Calculated properties

Crystal	Space group	Case	Functional	Remark	Result
a bilayer of SnSSe (Se-Sn-S from the bottom) on PtSe2 in AbC BaC stacking	-	sites lettered from the bottom, anions in capitals, strained to a common lattice	r2SCAN+rVV10	not checked against measurements	relative stacking energy (AbC AcB set to zero) -6.47 meV per unit cell; vertical separation between the closest atomic planes of neighboring layers 3.146 angstrom; electrostatic potential of the top vacuum region relative to the bottom one -268.7 mV; rigid-layer shear mode frequency 14.4 cm-1; wavenumber of the rigid-layer breathing mode 27.2 cm-1; areal density of electrons transferred from the bottom to the top layer -0.35 ×10¹² cm⁻²
corundum (Al2O3)	-	La_{Al}–C_{Al} complex, charge 0, spin 1/2, about C1 symmetry, nucleus: C with 3 O at 1.34 to 1.42 Å, part of the defect and with the most spin	HSE	-	principal ¹³C hyperfine coupling constant of smallest magnitude 602 MHz; ¹³C hyperfine tensor eigenvalue with the second-largest absolute value 603 MHz; A(¹³C) principal value (largest in magnitude) 825 MHz; core polarisation term of the ¹³C isotropic HFCC -71.7 MHz
solid C9H19BN2 (SMILES [BH3-]c1n(C(C)C)cc[n+]1C(C)C)	-	molecular crystal, space group P21/c, 4 formula units per primitive cell	rev-vdW-DF2	this method missed its lab check on differences between like compounds; melting and decomposition are ignored; a very soft mode may overstate the entropy and pressure; this functional's sublimation energies depend on the pseudopotentials	decimal logarithm of the saturated vapour pressure in Pa at 25 °C -1.6; decimal logarithm of the saturated vapour pressure in Pa at 50 °C -0.2; decimal logarithm of the saturated vapour pressure in Pa at 100 °C 2.2; decimal logarithm of the saturated vapour pressure in Pa at 150 °C 4.0; sublimation temperature at 1 Torr vapor pressure 371 K
TiSi2	Fddd	interstitial Be	RPBE on r2SCAN geometries	not checked against measurements	solution energy of Be relative to bulk Be 0.91 eV
clean Si(001)-2×1, with its top three layers of Ge	-	reaction SiH4(g) → SiH3* + H* (dissociative adsorption) at the two atoms of one dimer (bare Ge and bare Ge), 2.36 nm² cell	transition-state theory on HSE06-D3(BJ)//r2SCAN+rVV10	r2SCAN+rVV10 missed its lab check on barriers	log10 of the gas-surface reaction rate in s⁻¹ per free site at a reactant gas pressure of 1 Torr and 400 °C 1.1; log10 of the gas-surface reaction rate in s⁻¹ per free site at a reactant gas pressure of 1 Torr and 600 °C 1.7; log10 of the gas-surface reaction rate in s⁻¹ per free site at a reactant gas pressure of 1 Torr and 800 °C 2.2; log10 of the gas-surface reaction rate in s⁻¹ per free site at a reactant gas pressure of 1 Torr and 1000 °C 2.5; log10 of the rate constant in s⁻¹ from the adsorbed state at 400 °C 6.4; log10 of the rate constant in s⁻¹ from the adsorbed state at 600 °C 7.7
amorphous In-Ga-Zn oxide (In:Ga:Zn = 3:2:1)	-	O atom (bonded to 2 In and 1 Ga; 3.78 Å from the defect) at an O vacancy (charge 0; the missing O was bonded to 2 In, 1 Ga and 1 Zn; nearest metals In at 1.7 Å, Ga at 1.8 Å, Zn at 2.2 Å, In at 2.4 Å and In at 3.4 Å)	r²SCAN	such values missed their lab check; a learned potential made the glass	¹⁷O C_Q 4.85 MHz; quadrupolar asymmetry parameter ηQ 0.61
PF3 adsorbate on a Ni/Si-terminated NiSi(010) slab (bulk axes b < a < c)	-	-	detailed balance with unit sticking on optB88-vdW//rev-vdW-DF2	the same calculation in rev-vdW-DF2 missed its lab check on binding energies	log10(kd/s⁻¹) for desorption at 200 °C 6.3; log10(kd/s⁻¹) for desorption at 300 °C 8.0; log10(kd/s⁻¹) for desorption at 400 °C 9.1
Ir on Ir(100) by thermal ALD, Ir(C5H5)(C4H6) pulse, then O3 pulse, then H2 pulse	-	doses: 10 Pa for 2 s then 100 Pa for 10 s then 100 Pa for 10 s, with 5 s purges	a mean-field microkinetic model on RPBE//rev-vdW-DF2 (worse than guessing on published processes)	this model missed its lab check; the model has no sink for the precursor's carbon, so any that stays limits growth; etching; that may be false, as this functional puts deposition too far uphill; etching may be this functional's error	net Ir gain per ALD cycle at a substrate temperature of 100 °C -1500 atoms/nm²; net Ir gain per ALD cycle at a substrate temperature of 200 °C -1.5e+07 atoms/nm²; net Ir gain per ALD cycle at a substrate temperature of 300 °C -1.2e+07 atoms/nm²; net Ir gain per ALD cycle at a substrate temperature of 400 °C -1e+07 atoms/nm²
initially bare Al(100), then modified (added F: 0.8 per nm²)	-	recoil ejection of Al from the surface, kick along the outward normal to the Al atom, which has 8 Al-Al and 1 Al-F bonds to the surface and lies 1.16 Å below the highest atom, 1.27 nm² cell at 0 K	r2SCAN+rVV10 on r2SCAN geometries	the same calculation in r2SCAN missed its lab check on differences between elements' cohesive energies	unrelaxed removal energy of neutral Al (all atoms fixed) 4.66 eV
diamond(111) with a full monolayer of H, one on each top C	-	C atom (in C2H5Zn; bonded to 2 H, C and Zn) of the adsorbed product of the step C-H* + ZnEt2 → C-ZnEt* + C2H6, coverage 1.14 × 10¹⁴ cm⁻²	r2SCAN ΔSCF on r2SCAN+rVV10 geometries	not checked against measurements; the product may have lower forms	C 1s BE shift from C bonded to 2 H, C and Zn in gaseous ZnEt2 -1.55 eV; initial-state C 1s core-level binding-energy shift relative to C bonded to 2 H, C and Zn in ZnEt2(g) -0.25 eV; final-state (screening) part of the C 1s shift (relative to C bonded to 2 H, C and Zn in gaseous ZnEt2) -1.30 eV
a-Ga-Zn-O (cation ratio Ga:Zn = 1:2)	-	Zn atom (bonded to 4 O; 2.70 Å from the defect) at interstitial H (charge -1; as a hydroxyl; nearest metals Zn at 2.5 Å, Zn at 2.6 Å, Ga at 2.7 Å, Zn at 2.7 Å and Ga at 2.7 Å)	r²SCAN	not checked against measurements; a learned potential made the glass; metals trap two of the electrons, and in HSE06 such forms are almost never as stable as charge +1; includes a lasting rearrangement of the glass; without the cell's charged background, about 0.2 eV higher per unit of positive charge; with the core hole its sign may differ	initial-state contribution to the Zn 1s binding energy shift from the average over Zn atoms in the defect-free film -0.11 eV; Zn 1s binding energy shift without final-state effects, relative to the same atom in the absence of the defect 0.05 eV
a-In-Ga-O (cation ratio In:Ga = 2:1)	-	In atom (bonded to 5 O; 3.58 Å from the defect) at an O vacancy holding two H (charge +2; as one H on metal and a hydroxyl; the missing O was bonded to 4 In; nearest metals In at 2.1 Å, In at 2.2 Å, In at 2.5 Å, In at 2.6 Å and Ga at 3.6 Å)	r²SCAN	such values missed their lab check, which had only other elements; a learned potential made the glass	C_Q(¹¹⁵In) 183 MHz; quadrupolar asymmetry parameter ηQ 0.78